Calculated properties

Crystal & Space group & Case & Method & Remark & Result \\
\hline
GaAl7N8 & Cm & Nb on Ga's site, an ordered alloy, with the pure elements as reservoirs & hybrid DFT (HSE06) & a hybrid suits this metal reservoir poorly; not checked against measurements & formation energy with Fermi level in mid gap 1.04 eV; most stable charge with Fermi level in mid gap 2 e; formation energy with Fermi level at valence band top (charge +2) -4.19 eV; formation energy with Fermi level at valence band top (charge +1) -1.48 eV; formation energy with Fermi level at valence band top (charge 0) 2.03 eV; formation energy with Fermi level at valence band top (charge -1) 7.04 eV \\
cubic CdTe & - & fluorine interstitial (Fᵢ), each chemical potential set to the energy per atom of the pure element & rev-vdW-DF2 with HSE06 band edges & a lower state may be missing; not checked against measurements & formation energy with Fermi level in mid gap -2.37 eV; most stable charge with Fermi level in mid gap -1 e \\
luzonite-type Ga₀.₇₅Al₀.₂₅As & - & lithium incorporated on the gallium sublattice (Li_Ga), chemically ordered alloy, elemental reservoirs (Δμ_i = 0 for all species) & rev-vdW-DF2 with HSE06 band edges & not checked against measurements & formation energy with Fermi level in mid gap 0.52 eV; most stable charge with Fermi level in mid gap -2 e \\
clausthalite (PbSe) & - & sodium interstitial (Naᵢ), each chemical potential set to the energy per atom of the pure element & r2SCAN+rVV10 with HSE06 band edges & a lower state may be missing; not checked against measurements & formation energy with Fermi level in mid gap -0.30 eV; most stable charge with Fermi level in mid gap 1 e \\
Al8SbAs7 & F-43m & interstitial Fe, an ordered alloy, with the pure elements as reservoirs & hybrid DFT (HSE06) & a lower state may be missing; a hybrid suits this metal reservoir poorly; not checked against measurements & formation energy with Fermi level in mid gap 1.34 eV; most stable charge with Fermi level in mid gap 1 e; formation energy with Fermi level at valence band top (charge +2) 0.44 eV; formation energy with Fermi level at valence band top (charge +1) 0.51 eV; formation energy with Fermi level at valence band top (charge 0) 2.16 eV \\
ZrSiO4 & I41/amd & Li on Si's site, with the pure elements as reservoirs & hybrid DFT (HSE06) & not checked against measurements & formation energy with Fermi level in mid gap 6.20 eV; most stable charge with Fermi level in mid gap -3 e; formation energy with Fermi level at valence band top (charge +2) 6.08 eV; formation energy with Fermi level at valence band top (charge +1) 7.45 eV; formation energy with Fermi level at valence band top (charge 0) 9.25 eV; formation energy with Fermi level at valence band top (charge -3) 15.89 eV \\
ordered AlSb₀.₅As₀.₅ & P-4m2 & silver interstitial (Agᵢ), chemically ordered alloy, elemental reservoirs (Δμ_i = 0 for all species) & hybrid DFT (HSE06) & a lower state may be missing; not checked against measurements & formation energy with Fermi level in mid gap 1.19 eV; most stable charge with Fermi level in mid gap 1 e; formation energy with Fermi level at valence band top (charge +1) 0.51 eV \\
ordered Mg₀.₁₂₅Zn₀.₈₇₅Se & F-43m & ruthenium interstitial (Ruᵢ), chemically ordered alloy, elemental reservoirs (Δμ_i = 0 for all species) & rev-vdW-DF2 with HSE06 band edges & a lower state may be missing; not checked against measurements & formation energy with Fermi level in mid gap 3.50 eV; most stable charge with Fermi level in mid gap 1 e \\